[DFT-PBE] shandite Co3Sn2S2, substitutional P on the S site (P(S)), sublattice concentration 1/8: cell parameter a = 5.363 Å, c lattice constant = 13.23 Å, mean dopant–neighbour distance over the 3 closest atoms = 2.174 Å, relative change in volume per atom = -0.380 %
[DFT-r2SCAN] lead tin selenide Pb2SnSe3 [I4/mmm], (100) face, d_slab = 4.3 Å: surface energy per unit area = 0.19 J/m^2
[DFT (LDA)] intermetallic Fe2Ni3 [C2/m], (100) face, d_slab = 10.7 Å: average DOS within approximately ±0.2 eV of the Fermi level = 1.020 states/eV per atom, spin polarisation in the vicinity of the Fermi level = -65.56 %, highest spin magnetic moment among all atomic sites = 3.018 μB
[MACE-MPA-0 (machine-learned potential)] BaPbLaPO6 [F-43m]: formation energy = -2.46 eV atom⁻¹
[PBE0@PBE] ordered AlSe0.5S0.5 [R3m], nanosheet, 1-layer (remark: doubtful): electron affinity (EA) = 3.38 eV
[MS2] 2H-WTe2 [P63/mmc], sheet, 1 layer: electron effective mass m* = 0.30 mₑ
[DFT-PBEsol] rock salt TiC, (110) face, d_slab = 19.9 Å: calculated energy band gap = 0.00 eV
[DFT-PBEsol] ZnGeCSe [I2_12_12_1], neutral Se-on-C antisite defect (Se(C)), 32-atom supercell, referenced to the pure elements: energy of formation = -0.18 eV